compound  symmetry  theory  result
NaCuNi2F8  Cmmm  r²SCAN+U shifted to the HSE06 gap  na(589 nm) 2.75; n (E ∥ b, λ = 589 nm) 3.00; RI at 589 nm (along c) 2.23
orthorhombic YAuTe2  #46  r²SCAN+rVV10 shifted to the HSE06 gap  na(589 nm) 3.04; n (E ∥ b, λ = 589 nm) 3.47; RI at 589 nm (along c) 4.49
monoclinic Li3MnSiO4(CO3)  #11  r²SCAN+U shifted to the HSE06 gap  refractive index at 589 nm for light polarized at 47° to a 1.68; n (E ∥ b, λ = 589 nm) 1.74; refractive index at 43° from [001] at a wavelength of 589 nm 1.79
tetragonal RbTmTe4  #125  r²SCAN+rVV10 shifted to the HSE06 gap  n⊥c (λ = 589 nm) 4.91; RI at 589 nm (along c) 2.57
rhombohedral Tl2BaS2  #166  r²SCAN+rVV10 shifted to the HSE06 gap  n⊥c (λ = 589 nm) 2.93; RI at 589 nm (along c) 3.02
Sm2UN4  Pbam  r²SCAN shifted to the HSE06 gap  na(589 nm) 2.96; n (E ∥ b, λ = 589 nm) 2.98; RI at 589 nm (along c) 2.92
hexagonal Y2AgAuS4  #187  r²SCAN+rVV10 shifted to the HSE06 gap  n⊥c (λ = 589 nm) 2.33; RI at 589 nm (along c) 2.60
orthorhombic TiSi2O6  #61  r²SCAN shifted to the HSE06 gap  na(589 nm) 1.80; n (E ∥ b, λ = 589 nm) 1.88; RI at 589 nm (along c) 1.84
tetragonal Rb2Cu(O2)Cl4  #139  r²SCAN+rVV10 shifted to the HSE06 gap  n⊥c (λ = 589 nm) 1.70; RI at 589 nm (along c) 1.59
MnAuO3  P21/m  r²SCAN+U shifted to the HSE06 gap  refractive index at 589 nm for light polarized at 41° to a 2.19; refractive index at 48° from [001] at a wavelength of 589 nm 2.60; n (E ∥ b, λ = 589 nm) 2.61
Ruddlesden–Popper Li2La2Ti3O10  -  r²SCAN shifted to the HSE06 gap  n⊥c (λ = 589 nm) 2.22; RI at 589 nm (along c) 2.24
triclinic Rb6NiSi2O8  #2  r²SCAN+U shifted to the HSE06 gap  index of refraction at 589 nm along a principal axis tilted 37° from b 1.61; refractive index at 589 nm for light polarized at 34° to a 1.61; refractive index at 46° from [001] at a wavelength of 589 nm 1.67